Simulation summary

PtHg2 (P4/mmm), (111) surface / PBEsol / WF: 4.57 eV
CsTiBO4 (F-43m, cubic) / G0W0@r²SCAN (with r²SCAN's spin-orbit coupling added) / calculated lowest direct G₀W₀ quasiparticle gap including SOC: 6.73 eV / calculated G₀W₀+SOC gap difference Eg(direct) − Eg(fundamental): 0.11 eV
YHfN2 (Fd-3m, cubic) / r²SCAN / modulus of rigidity: 165 GPa / elastic modulus (E): 398 GPa
BaLa2Se2F4 (I4/mmm), (110) surface / r²SCAN / surface energy σ: 0.46 J/m²
(103)-oriented NbV3O surface (P4/mmm, tetragonal) / PBEsol (remark: perhaps lowered by a distortion) / surface energy σ: 3.03 J/m²
InGePS (P63mc, hexagonal) / HSE06 with spin-orbit coupling where it matters, over all directions / average electron effective mass: 0.42 m_e
(12-32)-oriented Rb6Bi2O surface (R-3, rhombohedral) / r²SCAN / surface energy σ: 0.24 J/m²
Hg2Se5 (C2, monoclinic), temperature: 300 / r²SCAN+rVV10 / lattice thermal conductivity along the most conductive direction at 300 K (BTE, r2SCAN): 0.79 W m⁻¹ K⁻¹ / direction-averaged phonon thermal conductivity of the isotopically pure crystal at 300 K from the Boltzmann transport equation with r2SCAN: 0.68 W m⁻¹ K⁻¹ / relative weight of four-phonon processes in the scattering of heat-conducting phonons at 300 K (r2SCAN Boltzmann transport): 12.4 % / phonon mean-free-path at a normalised accumulated thermal conductivity of 0.5 at 300 K (Peierls–Boltzmann equation, r²SCAN): 17.5 nm / κL along a at 300 K (BTE, r2SCAN): 0.62 W m⁻¹ K⁻¹ / component of the lattice thermal conductivity tensor along b at 300 K (DFT-r2SCAN, BTE): 0.62 W m⁻¹ K⁻¹
Gd2Be3W2O12 (I41/acd) / r²SCAN, with HSE06's ε∞ / maximum phonon frequency ω_max at Γ (with NAC): 904 cm-1 / wavenumber span over which the real part of the dielectric function ε1 is negative, within 770 to 1250 cm⁻¹: 82 cm-1
Ba5O4 (I4/mmm, tetragonal) / r²SCAN / width of the transparency window above the lowest plasmon: 0.00 eV / photon-energy span of the hyperbolic band: 0.13 eV / chroma C*: 26 / CIELAB lightness: 46 / a* (redness/greenness): 19 / b* component in CIE L*a*b* color space: 18
Cu2Mg2Hg3CdGa2Te10 (C2, monoclinic) / r²SCAN / ρ: 6.03 g/cc / formation energy ΔEcp relative to the most competing phases: 28 meV atom⁻¹ / E_coh: 2.54 eV/atom
SO2 (Aea2, orthorhombic) / HSE06+D3 / calculated Eg (direct): 5.04 eV / ρ: 1.96 g/cc [lab value: SO2 (phase not stated): density 1.928 g/cm³ (82 K)]
GdBiCr2O6 (Pmc21, orthorhombic) / r²SCAN (remark: the magnetic order is undecided) / maximum on-site magnetic moment: 6.86 μ_B / magnetization: 0.00 T / energy of the lowest non-ferromagnetic order relative to the ferromagnetic state: -32 meV per magnetic atom
(01-15)-oriented Mn3Fe3Si2 surface (R3m, rhombohedral) / r²SCAN / surface energy σ: 2.00 J/m²
TlIr3Sb2Te6 (C2/m, monoclinic) / HSE06 / calculated Eg (direct): 0.50 eV
MgAgP (F-43m), temperature: 300 / Boltzmann equation in the hybrid HSE06 / average κL at 300 K (HSE06, BTE): 3.10 W m⁻¹ K⁻¹ / min. principal κL (300 K, BTE, HSE06): 3.10 W m⁻¹ K⁻¹ / lattice thermal conductivity anisotropy ratio κ_max/κ_min at 300 K (BTE, HSE06): 1.00 / mean fractional phonon linewidth ⟨Γ/ω⟩ at T = 300 K from HSE06: 3.8 % / κC/(κP + κC) at 300 K (phonon BTE, HSE06): 4.08 %
(21-30)-oriented BeTe surface (P63mc, hexagonal) / r²SCAN+rVV10 / surface energy σ: 0.60 J/m²
Ti3VN3 (Cm), spin-orbit: if heavy / linear response in r²SCAN / r2SCAN electron-phonon coupling constant λ including any spin-orbit correction: 0.40
Ga2Al2Hf3Sn2O16 (C2/m, monoclinic) / r²SCAN / ρ: 6.88 g/cc / formation energy ΔEcp relative to the most competing phases: 58 meV atom⁻¹ / E_coh: 6.20 eV/atom
ZrTiS6 (Pm), (10-3) surface / r²SCAN+rVV10 / surface energy σ: 0.35 J/m²
Bi2SeS2 (R3m, rhombohedral) / r²SCAN / magnetic moment: 0.00 Bohr magnetons per atom
YZr2N3 (P-3m1, trigonal) / r²SCAN / ρ: 6.79 g/cc / formation energy ΔEcp relative to the most competing phases: 9 meV atom⁻¹ / E_coh: 6.94 eV/atom / N(EF): 0.26 per eV per atom
InBi3Sb6 (R-3m, rhombohedral) / r²SCAN+rVV10 / atomic volume: 30.2 Å³/atom
ZrTi3O8 (P2/c, monoclinic), gap: HSE06, wavelength: 589, thickness: 500 / r²SCAN with independent particles and HSE06's gap, at 589 nm / n at 589 nm (for ħω < direct Eg): 2.39 / Δn at 589 nm (for hν < direct Eg): 0.180
Na2CuTiO4 (P-1, triclinic) / r²SCAN+U / frequency of the lowest-lying optic mode at the zone centre: 127 cm-1
ZnGaAs3 (Pnn2, orthorhombic) / r²SCAN / formation energy from the elements: -0.25 eV/atom
MgAs4 (P41212, tetragonal) / HSE06 / calculated band gap: 1.45 eV
half-Heusler ScPdBi, temperature: 300, bands: hse06, carriers: holes, doping: 19 / strained cells' levels (r²SCAN, without spin-orbit coupling) / deformation potential constant for holes: 1.3 eV
ZrSeS2 (P21/m), carriers: electrons / HSE06 with spin-orbit coupling where it matters, at 300 K / conduction-band DOS effective mass from HSE06: 1.68 m_e
Fe5O4S (P63/mmc) / r²SCAN / atomic volume: 10.7 Å³/atom
CdGa3SnP5 (P1), temperature: 300 / r²SCAN+rVV10 / lattice thermal conductivity along [001] at 300 K obtained by solving the BTE with r2SCAN force constants: 24.20 W m⁻¹ K⁻¹
(001)-oriented CaB2C16 surface (Cmmm, orthorhombic) / r²SCAN / IP: 2.09 eV